Crystal & Symmetry & Case & Theory & Remark & Result \\
\hline
LiSr4Ta3O12 & Im-3m & - & DFT (PBEsol) & - & formation energy per atom -3.01 eV/atom \\
FePd6Zn5 & C2/m & neutral palladium-on-zinc antisite defect (next to 2 Fe, 8 Pd and 2 Zn), 24-atom cell & DFT (PBEsol) & - & N(E) within ~0.4 eV of E_F 0.422 states/eV per atom; spin polarization P close to the Fermi level -42.57 %; total spin magnetic moment of the cell 7.28 μ_B; maximum local spin moment 3.183 μ_B \\
RuCoCu2(110) surface & P4/mmm & 8.8 Å film & DFT (r2SCAN) & - & net spin moment 0.86 μ_B/atom \\
ordered Ga0.75Al0.25P & P3m1 & lead at the aluminum position (site 1 of 2), 1 in 6 & DFT-LDA & doubtful & total spin magnetic moment of the cell 0.000 μ_B; maximum local spin moment 0.000 μ_B \\
VZn2CdGa3 & C2/m & - & DFT-LDA & - & bulk modulus K 113 GPa \\
Sr3TiFe2O9 & P-3m1 & neutral oxygen monovacancy (next to 1 Fe and 1 Ti), 45-atom cell, from the pure elements & DFT (PBEsol) & - & energy of formation 2.07 eV \\
ordered Mg0.4Cd0.1Hg0.5Te & C2 & - & DFT (r2SCAN) & - & electron effective mass m* 0.09 m0 \\
Ti5Ta3C4 & Cm & neutral Ta vacancy (site 1 of 3), 24-atom cell & mBEEF & - & N(E) within ~0.4 eV of E_F 0.557 states/eV per atom \\
Hf2Ge(100) surface & I4/mcm & 13.1 Å film & DFT (r2SCAN) & - & N(E) within ~0.2 eV of E_F 0.577 states/eV per atom \\
AgCuIn2Te4(100) surface & I-42m & 9.5 Å film & DFT (r2SCAN) & - & CBM depth below vacuum 4.76 eV \\
ordered ZnS0.25Te0.75 & Amm2 & - & r2SCAN+D4 & - & calculated max. energy gap near E_F 0.933 eV; calculated highest occupied to lowest unoccupied eigenvalue gap 0.933 eV \\
SnZnSe2 & Pmn2_1 & - & rev-vdW-DF2 & - & optical constant n at 193 nm 1.496; absorption index k at 193 nm 1.913 \\
TiMo4(0001) surface & R-3m & 4.5 Å film & DFT (r2SCAN) & - & surface energy per unit area 3.01 J/m2 \\
Li2MgZrSeS3 & Pm & - & DFT (PBEsol) & doubtful & orientationally averaged electronic relative permittivity ε_r,∞ 8.438; n_avg (long-wavelength limit, mean over directions) 2.905 \\
MoIr3 & P63/mmc & Ag substituting for Mo, 1 in 6 & DFT (PBEsol) & - & substitutional energy 2.63 eV \\
AlBNP(11-20) surface & P3m1 & 9.5 Å film & hybrid DFT (HSE06) & - & avg. NN distance r_NN 1.712 Å; height difference between the highest and lowest nuclei in the film 8.419 Å; separation of the closest pair of atoms 1.407 Å \\
ZrTi2TaN4 & P2/m & - & r2SCAN+D3(BJ) & - & N(E) within ~0.4 eV of E_F 0.393 states/eV per atom \\
ordered TiSi0.5Ge1.5 & Pm & - & DFT (r2SCAN) & - & bulk modulus K 120 GPa \\
Ag4BiSb & F-43m & germanium at the bismuth position, 1 in 4 & DFT (r2SCAN) & - & N(E) within ~0.4 eV of E_F 0.385 states/eV per atom \\
monoclinic AlNbO4 & - & rhodium at the niobium position, 1 in 6 & DFT (r2SCAN) & - & total spin magnetic moment of the cell 2 μ_B; maximum local spin moment 0.841 μ_B \\
InCu3O2 & Ibam & - & DFT (r2SCAN) & - & N(E) within ~0.4 eV of E_F 0.116 states/eV per atom \\
Fe3Co4 & R-3m & - & DFT-LDA & - & N(E) within ~0.4 eV of E_F 1.072 states/eV per atom; spin polarization P close to the Fermi level -56.25 %; maximum local spin moment 2.561 μ_B \\
Mn2IrCo2PdGa2 & P-4m2 & - & DFT (r2SCAN) & - & calculated electronic band gap 0.00 eV \\
LaIn & - & film, in (110) orientation,, about 14 Å thick, with Ag for the outermost In & DFT (r2SCAN) & - & work function φ 2.98 eV \\